Simulation summary

HSE run on GaIn2Co3Sc6 in Cmmm, No. 65 (remark: doubtful) finished: formation energy referenced to the P4/mmm phases of Sc2CoIn and Sc2CoGa = 10.83 meV per atom